Simulation summary

crystal  symmetry  system  theory  remark  electron affinity [eV]
trigonal BaBiHMg  P3m1  (11-20) slab, 12.0 Å thick layer  PBEsol  -  3.11
LaBiO2Se  P21/m  (010) surface, 8.1 Å film  PBEsol+D3  -  1.99
rhombohedral ordered Hg₀.₅Zn₀.₅O  R-3m  (11-20) slab, 4.8 Å thick layer  LDA  -  4.68
Hg2ZnS3  Cmc21  (100) surface, 18.1 Å film  rMS-RPBEl  -  4.56
rhombohedral AsI₆Li₂Tl  R-3  (11-20) slab, 10.8 Å thick layer  HSE06  -  4.01
rhombohedral ordered In₀.₅GaAl₀.₅O₃  R-3  (11-20) slab, 5.2 Å thick layer  TM  -  4.85
monoclinic ordered Mg₀.₅Cd₀.₅Te  C2/m  (010) slab, 8.4 Å thick layer  r2SCAN  -  4.45
orthorhombic BaF₈Mo₂  Immm  (010) slab, 8.3 Å thick layer  HSE06  not the ground state  2.94
hexagonal AlGa₂Sb₃  P6₃mc  (10-10) slab, 3.7 Å thick layer  HISS+SOC  -  3.49
Mo3S5Te  -  P substituting for S (site 3 of 5) in a sheet, 1 in 15  LDA  doubtful  5.21
tetragonal ordered In₀.₆Al₀.₄Sb  I-4m2  (100) slab, 9.0 Å thick layer  r²SCAN+D3(BJ)  -  3.88
rhombohedral ordered Mg₀.₂Cd₀.₈Te  R3m  (11-20) slab, 9.2 Å thick layer  r2SCAN  -  3.61